crystal & space group & case & method & remark & E_vac − E_CBM [eV] \\
\hline
La4Br5Cl & C2/m & (010) surface, 4.0 Å film & WC & - & 1.92 \\
platinum sulfide (PtS2) & P63mc & 2D sheet, 4 layers & sX-LDA & doubtful & 5.37 \\